{"compound": "NaCl-type lanthanum monotelluride", "system": "at 1.5 GPa", "method": "r2SCAN meta-GGA", "electron MFP at 300 K [nm]": 5.299}